{"formula": "NiCo₈S₈ pentlandite", "xc": "r2SCAN meta-GGA", "heat of formation [eV/atom]": -0.42}
{"formula": "K-Na-Al-Bi compound K₂NaAlBi₂", "sg": "Ibam", "xc": "r²SCAN+rVV10", "heat of formation [eV/atom]": -0.49}
{"formula": "Mg-Au-Sn compound Mg₈Au₃Sn₂", "sg": "Cmmm", "xc": "r2SCAN meta-GGA", "heat of formation [eV/atom]": -0.37}
{"formula": "strontium palladium antimonide (SrPdSb)", "sg": "P6̄m2", "xc": "r²SCAN+rVV10", "heat of formation [eV/atom]": -1.00}
{"formula": "Sr₂PdTeO₆", "sg": "C2/m", "xc": "r2SCAN meta-GGA", "heat of formation [eV/atom]": -1.97}
{"formula": "dysprosium copper silicide (DyCu₂Si₂)", "sg": "I4/mmm", "xc": "r2SCAN meta-GGA", "heat of formation [eV/atom]": -0.64}
{"formula": "Ti4In3", "sg": "P6/mmm", "xc": "r2SCAN meta-GGA", "heat of formation [eV/atom]": -0.08}
{"formula": "Cs2SbBr6Cl", "sg": "Fm-3m", "xc": "r²SCAN+rVV10", "heat of formation [eV/atom]": -1.18}
{"formula": "CrMn4Al3", "sg": "P4/mmm", "xc": "r2SCAN meta-GGA", "heat of formation [eV/atom]": -0.21}
{"formula": "Cu-Au-Zn compound Cu₂Au₆Zn", "sg": "C2/m", "xc": "r2SCAN meta-GGA", "heat of formation [eV/atom]": -0.08}
{"formula": "francium lithium manganese sulfide (FrLiMnS₂)", "sg": "I4̄m2", "xc": "r²SCAN+rVV10", "heat of formation [eV/atom]": -1.40}
{"formula": "Zr₅Si₃Bi", "sg": "P6₃/mcm", "xc": "r2SCAN meta-GGA", "heat of formation [eV/atom]": -0.60}